At the rigid-ion Morse (force field) level, a (110)-oriented rock-salt manganese(II) oxide surface (4.7 Å thick) (remark: not the ground state) shows a γ_surf of 1.76 J m-2.
At the r2SCAN+D3(BJ) level, a (010)-oriented Mo2WNbTa2 surface (space group Cmm2) (4.6 Å thick) (remark: doubtful: it includes the strain energy of another functional's geometry) shows a γ_surf of 3.21 J m-2.